DFT results

1. lithium tantalate (R3c, #161), LiNbO3-type, uniaxial strain perpendicular to (10-10), lateral lattice parameters fixed: r2SCAN interatomic distance of the most elongated Li-O neighbor pair at 0% strain in tension 2.034 Å, interatomic distance of the most elongated Li-O neighbor pair at 1.2% strain in tension 2.059 Å, interatomic distance of the most elongated Li-O neighbor pair at 3% strain in tension 2.101 Å, interatomic distance of the most elongated Li-O neighbor pair at 6% strain in tension 2.201 Å, interatomic distance of the most elongated Li-O neighbor pair at 7.5% strain in tension 2.287 Å, interatomic distance of the most elongated Li-O neighbor pair at 8.1% strain in tension 2.357 Å
2. lithium niobate (R3c, #161), LiNbO3-type, uniaxial compression along [10-10], other stress components relaxed: r2SCAN bond distance r_Li–O (bond stretched most by the load, compressive strain 0%) 2.049 Å, bond distance r_Li–O (bond stretched most by the load, compressive strain 0.8%) 2.050 Å, bond distance r_Li–O (bond stretched most by the load, compressive strain 2%) 2.052 Å, bond distance r_Li–O (bond stretched most by the load, compressive strain 4%) 2.054 Å, bond distance r_Li–O (bond stretched most by the load, compressive strain 6%) 2.051 Å, bond distance r_Li–O (bond stretched most by the load, compressive strain 8%) 2.049 Å